{"compound": "amorphous Si3N4 with 4.3 NH2 and 4.3 NH per nm²", "system": "tricarbonyl(trimethylenemethane)ruthenium adsorbed on a full inhibitor layer of CF3COOH (bound by CF3COOH + NH2* → C2O2F3* + NH3; 3.4 per nm²), 1.16 nm² cell", "method": "r2SCAN+rVV10", "remark": "one patch of a glass that a learned potential made; the slab has a lower form", "shortest distance from the molecule's H to an inhibitor's F [Å]": 2.33, "height of the precursor's Ru above the undisturbed layer's top heavy atom [Å]": 0.2, "net Bader charge of the adsorbed molecule [e]": 0.02}
{"compound": "clean Ru(0001) surface", "system": "(cyclopentadienyl)tris(dimethylamido)hafnium adsorbed on a full inhibitor layer of CF3COOH (bound by CF3COOH → C2O2F3* + ½ H2; 6.3 per nm²), less one molecule per cell,, simulation cell cross-section 1.57 nm²", "method": "r2SCAN+rVV10", "remark": "the adsorbed precursor is ionized, so this holds only at about one per cell", "shortest distance from the molecule's H to an inhibitor's F [Å]": 2.39, "height of the precursor's Hf above the undisturbed layer's top heavy atom [Å]": 3.5, "net Bader charge of the adsorbed molecule [e]": 0.41}